We ran PBEsol on the band of the O-H stretch of weakly hydrogen-bonded OH bonded to two Hf (one mode per cell) at the reacting site before the step O-H* + O-MoO2Cl* → (O)2MoO2* + HCl (earlier: MoO2Cl2 binds at O-H and loses Cl as HCl) on hydroxyl-covered monoclinic HfO2(001) with 7.6 bridged OH groups per nm² (in-plane cell area of 1.1 nm²) (remark: not checked against measurements; rough, from few k-points) and found that its IR intensity per cell summed over both in-plane directions is 290 km/mol.

We ran LDA on perovskite CaTiO3 with 1 Zn for Ti and 1 O vacancy in 8 formula units (lowest arrangement found, stress-free, space group P1, pseudocubic axes a ≤ b ≤ c, single domain at 0 K and fixed strain) (remark: the same calculation in r2SCAN+rVV10 missed its lab check; the cell is polar, so this may be a frozen ferroelectric's response; r2SCAN+rVV10 overestimates undoped CaTiO3's permittivity) and found that its directionally averaged static relative permittivity ε_r is 103, its a-axis static dielectric constant is 76.8, its static permittivity in the b direction is 115 and its total (ionic + electronic) dielectric constant in the c direction is 116.

We ran binary-encounter-Bethe (BEB) theory on G0W0 levels//ωB97X-D3(BJ) on gaseous AsMe2(NiPr2) (name: (diisopropylamino)dimethylarsine) (remark: not checked against measurements) and found that its total electron-impact ionization cross section at 50 eV is 30.1 Å², its total electron-impact ionization cross section at 70 eV is 31.4 Å², its total electron-impact ionization cross section at 100 eV is 30.1 Å², its total electron-impact ionization cross section at 200 eV is 23.4 Å², its total electron-impact ionization cross section at 500 eV is 13.5 Å² and its total electron-impact ionization cross section at 1000 eV is 8.12 Å².

When HCOOH* → HCOO* + H* on Mo(110) precovered with 7.1 CO/nm² (in-plane cell area 1.12 nm²) is calculated with RPBE//rev-vdW-DF2 (remark: the layer rearranges into a higher form than its reference, and a lower one may exist), the E_a from the adsorbed reactant is 0.44 eV, the reverse activation energy relative to the separately adsorbed products is 1.35 eV and the change in transition-state energy from the clean surface, with both energies relative to the gas is 0.31 eV.

We ran rev-vdW-DF2 on SiH3Cl adsorbed on Si-terminated tetragonal MoSi2(112) precovered with 3.6 (Cp) per nm² (in-plane cell area 1.65 nm²) (remark: the search may have missed a lower arrangement of the layer) and found that its intramolecular Si–H bond length of the adsorbed species is 1.49 Å and its intramolecular Si–Cl bond length of the adsorbed species is 2.08 Å.

We ran harmonic transition-state theory on r2SCAN+rVV10//rev-vdW-DF2 on the elementary step SiFI3* → SiI3* + F* on the Si-terminated ZrSi2(021) surface, axes c < a < b (remark: the same calculation in rev-vdW-DF2 missed its lab check on barriers; the path may rise further; only an estimate, as no saddle converged; further bonds break past the saddle) and found that its log10 of the forward rate constant in s⁻¹ at 200 °C is 12.2, its log10 of the forward rate constant in s⁻¹ at 300 °C is 12.2, its log10 of the forward rate constant in s⁻¹ at 400 °C is 12.1, its log10 k_b (s⁻¹ per site, unit coverages) at 300 °C is 1.5 and its reactive sticking coefficient at 300 °C (log10) is 0.0.

When (Mg, Zr) co-doped layered hexagonal AlN with 16.7% Mg and 16.7% Zr on the cation sites, layers held flat (in-plane cell vectors of the wurtzite phase's (0001) plane scaled by -3% biaxial strain, one special quasi-random Al32Mg8Zr8N48 cell) is calculated with r2SCAN+rVV10 (remark: not checked against measurements), the total energy relative to the wurtzite-structure film is 476.1 meV per formula unit.

We ran BEEF-vdW on rev-vdW-DF2 geometries on an ordered monolayer of the phosphonic acid C6H7O3P (R-PO(OH)2 → RPO3H* + H*, R = phenyl, H* on a surface anion) on unfunctionalized AlN(10-10) (remark: not checked against measurements; a small difference, which magnifies errors; at one density or more, protons moved, so the layer isn't quite the equation's product) and found that its ΔE per added molecule (2.59 → 3.24 molecules/nm², ΔE < 0 favorable) is -7.1 eV.

When the RhO(acac) adsorbate on Rh(100) (acac: acetylacetonate) is calculated with rev-vdW-DF2, the shortest bond between an Rh atom of the adsorbate and an Rh atom of the surface is 2.55 Å, the nearest-neighbour C_ads–Rh_surf distance is 2.17 Å, the nearest-neighbour O_ads–Rh_surf distance is 1.99 Å, the longest C-C bond length in the adsorbate is 1.52 Å, the longest Rh–O bond in the adsorbed species is 2.04 Å and the longest C–O bond in the adsorbed species is 1.39 Å.

When the aqueous SiF3-N(CH3)SiH3 + HF + H3O⁺ reaction (Si–N cleavage, SiCN cluster model) (3 extra explicit H2O, [preassociated etchant] = 1 M, associative mechanism) is calculated with r2SCAN-D4/SMD//B3LYP-D4 (remark: this method missed its lab check), the Gibbs free energy of the reactant complex relative to the separated reactants at 25 °C is 32.7 kJ mol⁻¹, the Gibbs free energy of the first transition state (Si-F bond formation and H transfer) relative to the separated reactants at 25 °C is 49.3 kJ mol⁻¹, the ΔG of the first intermediate (adduct) vs. separated reactants at 25 °C is 28.8 kJ mol⁻¹, the G(INT2, adduct) − G(separated reactants) at 25 °C is -29.5 kJ mol⁻¹ and the ΔG_PC relative to isolated reactants (T = 25 °C) is -78.0 kJ mol⁻¹.

When an N atom (bonded to 2 C and Al, and to Al of the surface; one of 3 alike) of intact adsorbed Al(NMe2)3 on clean (0001)-oriented α-Al2O3 surface (areal coverage of 0.73 per square nanometer) is calculated with r2SCAN on r2SCAN+rVV10 geometries (remark: partly dissociated, with a bond stretched by over 18%), the N Bader charge (ground state) is -1.51 e, the Bader charge on core-ionised N, counting the hole's positive charge is -1.32 e and the Bader electrons gained by the adsorbate upon core-hole creation (overestimates the charge transfer) is 0.15.

When gaseous AlCl2(OSiH3) (name: dichloro(siloxo)aluminium) is calculated with binary-encounter-Bethe (BEB) theory on G0W0 levels//ωB97X-D3(BJ) (remark: not checked against measurements), the electron kinetic energy at the ionisation cross-section peak (E_peak) is 70 eV.

We ran optB88-vdW//rev-vdW-DF2 on an adlayer of CN on Al-terminated D023-ZrAl3(110) (1.47 nm² cell) (remark: not checked against measurements) and found that its mean energy of formation per adspecies at a surface density of 0.7 nm⁻², relative to CH4(g), NH3(g) and H2(g) is 1.79 eV and its mean energy of formation per adspecies at a surface density of 2.7 nm⁻², relative to CH4(g), NH3(g) and H2(g) is 1.81 eV.

We ran PBE0-D3(BJ)/SMD//B3LYP-D4 on the aqueous cleavage of the Si-N bond of Si(NH2)3-N(SiH3)2 (a cluster model of silicon nitride) by water (helped by acetic acid) (3 further explicit waters, etchant at 1 mol/L, associative path) (remark: this method missed its lab check) and found that its ΔG_PC relative to isolated reactants (T = 25 °C) is -83.7 kJ mol⁻¹.

When H_i in alpha-quartz GeO2 (net spin moment: 0 μB for charge +1, 1 μB for charge 0) is calculated with r2SCAN (remark: one charge is never the lowest (negative U); such values missed their lab check), the reorganisation energy λ for q = +1, starting at the q = 0 equilibrium geometry is 2.19 eV, the dimensionless Huang–Rhys coupling constant S for the defect relaxing in charge state +1 from its charge 0 geometry is 86, the accepting-mode phonon energy ħΩ for charge state +1, along the +1/0 configuration coordinate is 23 meV, the accepting-mode phonon energy ħΩ for charge state 0, along the +1/0 configuration coordinate is 20 meV and the emission bandwidth at 0 K for hole capture by a center of charge 0 is 0.57 eV.

When gaseous TaClBr2 (name: dibromochlorotantalum) is calculated with G0W0@ωB97X-D3(BJ)//ωB97X-D3(BJ) (remark: not checked against measurements; a ground state's spin is unsure), the negative of the energy of occupied level 7 relative to vacuum, counted from the highest, degenerate levels grouped is 12.2 eV, the negative of the energy of occupied level 8 relative to vacuum, counted from the highest, degenerate levels grouped is 12.7 eV, the negative of the energy of occupied level 9 relative to vacuum, counted from the highest, degenerate levels grouped is 13.1 eV, the negative of the energy of occupied level 10 relative to vacuum, counted from the highest, degenerate levels grouped is 14.3 eV, the negative of the energy of occupied level 11 relative to vacuum, counted from the highest, degenerate levels grouped is 23.9 eV and the negative of the energy of occupied level 12 relative to vacuum, counted from the highest, degenerate levels grouped is 25.4 eV.